centrosymmetric orthorhombic (Pbcn) Hf0.5Zr0.5O2 with Ba dopants on 3.12% and Ta dopants on 6.25% of the metal sites, stress-free, one quasi-random Zr15Hf14Ta2BaO64 cell by r²SCAN+rVV10 → effective coordination number of tantalum 5.7, average bond length lav of Ta 1.994 Å, effective coordination number of hafnium 5.8, average bond length lav of Hf 2.082 Å, effective coordination number of zirconium 5.7, average bond length lav of Zr 2.095 Å
the gas-phase protolysis PtCl2(CO)2 + CH3C(O)OH → Pt(CH3C(O)O)Cl(CO)2 + HCl by ωB97M-V//ωB97X-D3(BJ) (remark: this method missed its lab check on transition metals' reaction enthalpies; a species has a lower, rearranged form) → 298 K reaction enthalpy 57.4 kJ mol⁻¹, Gibbs free energy of reaction at 100 °C and 1 bar 65.9 kJ mol⁻¹, Gibbs free energy of reaction at 200 °C and 1 bar 68.6 kJ mol⁻¹, Gibbs free energy of reaction at 300 °C and 1 bar 71.3 kJ mol⁻¹, Gibbs free energy of reaction at 400 °C and 1 bar 74.0 kJ mol⁻¹
hydroxylated rutile SnO2(110), with 4.7 terminal OH and 4.7 bridging OH per nm², after replacing 9.3 OH per nm² by Br, 1.29 nm² cell by HSE06//r²SCAN+rVV10 (remark: its electronic state is in doubt; sensitive to the slab's thickness) → modification-induced vacuum level shift, measured against the potential deep inside the slab 0.31 eV
pristine (110) face of RuAl, ordered monolayer of the alkyne C12H5F17 (R-C≡CH → RCC* + ½ H2, R = 1H,1H,2H,2H-perfluorodecyl), 2.28 molecules per nm², 2 per cell by rev-vdW-DF2 (remark: not checked against measurements; r2SCAN+rVV10's magnetism here may be an artefact) → energy of reaction per attached molecule starting from the unfunctionalised substrate and the gas (negative if downhill) -2.80 eV, ΔE_rxn per unit area (vs uncoated surface + gas, negative if exothermic) -6.4 eV/nm², φ (uncoated substrate) 4.95 eV
Sb solute at the Cu(111)∥bcc-Ta(110) CSL interface, one solute atom per 0.78 nm², matched at 14:10 surface cells, rotated by 10.2°, Ta strained by 3.1% and -2.7% by r2SCAN (remark: not checked against measurements; an idealized interface, with no sites tried inside the Ta) → minimum segregation energy over all sites, relative to a substitutional site in bulk Cu (negative if bound) -0.64 eV
pristine (100) face of TiC, ordered monolayer of the amine C12H27N (R-NH2 → RNH2*, R = dodecyl), 5.36 molecules per nm², 1 per cell by optB88-vdW on rev-vdW-DF2 geometries (remark: not checked against measurements; noisy by about 0.05 eV) → φ (uncoated substrate) 4.69 eV
(-111)-oriented monoclinic ZrO2 after surface hydroxylation (4.5 × 10¹⁴ OH/cm² in bridging sites), surface Zr atom (bonded to 6 O, and to As of the adsorbate; 1.6 Å below the adsorbate-free surface's top heavy atom) beside intact adsorbed AsH3, coverage 0.75 per nm² by r²SCAN+rVV10 → distance from Zr to its nearest bonded O neighbour 2.01 Å, longest Zr–O bond length 2.33 Å, surface–adsorbate Zr–As bond length 3.09 Å
Ta (space group Im-3m), randomly placed interstitial F atoms, 12.0 per 100 lattice sites by r²SCAN on PBEsol geometries (remark: not fully relaxed) → density of states at the Fermi level 0.82 states/(eV atom)
bare Pd(111), N atom (bonded to 2 C and Si, and to Pd of the surface; one of 2 alike) of intact adsorbed SiMe2(NMe2)2, coverage 0.95 per nm² by r²SCAN on r²SCAN+rVV10 geometries → ground-state QTAIM charge of N -1.41 e, N Bader charge (core-hole state, incl. hole charge) -1.29 e, screening electrons gained by the adsorbate with the core hole (Bader count, which overstates charge transfer) 0.48
vapor-phase conversion of RhH(CO)4 and NH2 into Rh(CO)4 and NH3 by an abstraction mechanism by PBE0-D3(BJ)//ωB97X-D3(BJ) (remark: the same calculation in ωB97M-V missed its lab check on transition metals' reaction enthalpies) → 298 K reaction enthalpy -164.0 kJ mol⁻¹
transition state of the gas-phase protolysis Ru(MeCp)2 + HCl → Ru(MeCp)Cl + MeCpH, singlet path; MeCpH: 1-methylcyclopentadiene by ωB97X-D3(BJ) → absolute value of the imaginary frequency 328 cm^-1, Hirshfeld group charge Q of the atoms originating from the first reactant 0.50 e
the aqueous cleavage of the Al-O bond of Al(OH)2(H2O)-OSi(OH)3 (a cluster model of a silicate of Al) by HBr, 3 further explicit waters, etchant at 1 mol/L, its parts already together, a path on which the metal first binds the new group by LC-ωPBE-D3(BJ)/SMD//B3LYP-D4 (remark: this method missed its lab check; the change with temperature is unreliable; the metal has fewer neighbors than in many solids, so may react far more easily than its film; the metal may hold too few waters; ωB97M-V's barriers on metals are below measured ones; forms with a further bridge, which can be much lower, were left out) → log₁₀(k_TST/s⁻¹) per bond (80 °C, [preassociated etchant] = 1 M) 3.4